Simulation summary

crystal & system & method & remark & BE(Ir 4f7/2) relative to the Fermi edge with single-line experimental calibration [eV] & iridium 4f7/2 core-electron binding energy shift (ΔCEBE) from the same level in the substrate [eV] \\
\hline
adsorbate-free Ir(111) & surface Ir atom (bonded to 9 Ir, and to B of the adsorbate; 0.1 Å above the adsorbate-free surface's top heavy atom; one of 2 alike) beside the adsorbed product of the step BCl3 → BCl2* + Cl*, coverage 0.98 per nm² & RPBE ΔSCF on r²SCAN+rVV10 geometries & its lab check passed, but had no case like this; the product may have lower forms & 60.31 & -0.50 \\